Computed values

compound	system	method	remark	result
Si(111), with one Br on each top Si atom	etch step (*Si)3SiBr + HBr(g) → (*Si)2SiBr2 + *SiH (HBr breaking the Si-Si back bond), 1.15 nm² cell	rev-vdW-DF2//r2SCAN+rVV10	not checked against measurements	reactant adsorption energy before reaction (negative means binding) -0.17 eV; reaction energy relative to the separated reactants 2.33 eV
hydroxylated wurtzite ZnO(0001) surface with a bridging OH density of 5.6 nm⁻²	reaction O-GaEt2* + H2O → O-GaEt(OH)* + C2H6 (co-reactant's ligand exchange; following O-H* + GaEt3 → O-GaEt2* + C2H6; the grafted Ga is bonded to one O and one OH of the surface), slab model with a 1.08 nm² lateral cell	ωB97M-V//r2SCAN+rVV10	not checked against measurements; the polar slab has an unscreened field	reactant adsorption energy (negative if bound) -1.31 eV; ΔE_rxn from the separated reactants to the separated products -0.97 eV; reaction energy ΔE, separated reactants → separated products, at the most favorable site found -1.16 eV; product-complex energy relative to the separated reactants (products adsorbed, not yet desorbed) -1.33 eV; desorption energy E_des (gaseous product) 0.36 eV
H-passivated Si(001)-(2×1) with one P atom immediately below the reaction site	reaction SiCl2(g) + H* → SiHCl2* (insertion in a surface bond) at a surface Si atom, slab model with a 2.36 nm² lateral cell	RPBE//r2SCAN+rVV10	not checked against measurements	reactant adsorption energy (negative if bound) 0.33 eV
α-AlF3(01-12) at its sixfold site	ligand transfer F* + SiCl3(CH3) → Cl* + SiFCl2(CH3), which hands Cl to a top Al atom (originally bonded to 6 F), 1.92 nm² cell	ωB97M-V//r2SCAN+rVV10	not checked against measurements	reactant adsorption energy before reaction (negative means binding) -0.84 eV; ΔE_rxn (separated reactants → separated products) -0.19 eV; final-state energy before desorption, relative to the separated reactants -1.47 eV; desorption energy of the product molecule 1.28 eV